Computed values

G0W0@ωB97X-D3(BJ)//ωB97X-D3(BJ) gives gaseous YH3 (name: yttrium trihydride) (remark: not checked against measurements) an EB of occupied level 1 (numbered from the HOMO, degenerate levels grouped) of 9.6 eV, an EB of occupied level 2 (numbered from the HOMO, degenerate levels grouped) of 10.7 eV, an EB of occupied level 3 (numbered from the HOMO, degenerate levels grouped) of 33.1 eV and an EB of occupied level 4 (numbered from the HOMO, degenerate levels grouped) of 34.0 eV. RPBE//rev-vdW-DF2 predicts that the reaction C2H2* → 2 CH* on Al-terminated D023-ZrAl3(110) has an intrinsic activation energy of the surface step, from the adsorbed reactant of 1.15 eV and a saddle-point energy with respect to the gaseous reactant of -0.71 eV. PBEsol gives diffusion of C along the Rh(111)–TaN(0001) coincidence boundary, with Ta-terminated WC-type TaN (matched at 16:13 surface cells, rotated by 13.9°, TaN strained by 1.5% and 1.5%) (remark: the same calculation in r2SCAN missed its lab check; an idealized interface; metastable, as the host can rebuild around the defect) an activation energy Q for diffusion parallel to [-101], incl. any defect formation of 2.21 eV, an activation energy Q for diffusion parallel to [1-21], incl. any defect formation of 2.21 eV, a minimum activation energy over directions, referenced to bulk diffusion of 0.39 eV and a minimum Qgb plus segregation energy, relative to lattice diffusion of -0.32 eV. PBEsol on r2SCAN+rVV10 geometries predicts that a free-standing (110) film of 6 cation layers cut from rutile (P42/mnm) TiO2 (2×1 cell, bare, doped with 1 Si for Ti per 38 Å² cell, dopants in the second cation layer) (remark: the same calculation in r2SCAN+rVV10 missed its lab check) has an energy change on moving Si from the middle of the film to this site (negative if favorable) of -0.059 eV per Si. HSE06 gives a defect pair of a Si dopant on an Al site and a C dopant on an O site in alpha-alumina (R-3c, no. 167) (charge +2, spin 1/2, about C1 symmetry, nucleus: O with 4 Al at 1.86 to 2.12 Å, 2.53 Å from the atom with the most spin) a l = 1 component of the spin population in the atom's PAW sphere of 0.042 electrons. DD-PBE0 on HSE06 geometries predicts that a defect pair of a H interstitial and a Sn dopant on a Ge site in zincblende SiGe (an ordered alloy, charge 0, spin 1/2, about C3v symmetry, nucleus: Si with 1 H at 1.56 Å, 3 Ge at 2.39 Å and 1 Sn at 2.85 Å, 2.85 Å from the atom with the most spin) (remark: this charge is never the stable one; sensitive to the k-mesh) has a spin-up minus spin-down electron count in the atom's Voronoi cell of 0.053 electrons. RPBE on rescaled r2SCAN geometries predicts that an O interstitial in trigonal divanadium nitride (P-31m, no. 162) (under 1 bar each of H2O and H2, if no compound forms) (remark: not checked against measurements) has a log10 of the oxygen solubility (atoms per host atom) at 100 °C of -9.9, a log10 of the oxygen solubility (atoms per host atom) at 400 °C of -6.5 and a log10 of the oxygen solubility (atoms per host atom) at 800 °C of -4.8. transition-state theory on rev-vdW-DF2 predicts that a single Mn adatom on monolayer 1T-SnS2 (remark: the same calculation in r2SCAN+rVV10 missed its lab check on barriers; a closer site of lower spin may have been missed; the prefactor is assumed, and may be tenfold off) has a site-to-site jump frequency per path along the easiest direction at 25 °C of 5.5e-06 s⁻¹, a site-to-site jump frequency per path along the easiest direction at 100 °C of 0.029 s⁻¹, a site-to-site jump frequency per path along the easiest direction at 250 °C of 560 s⁻¹ and a site-to-site jump frequency per path along the easiest direction at 400 °C of 140000 s⁻¹.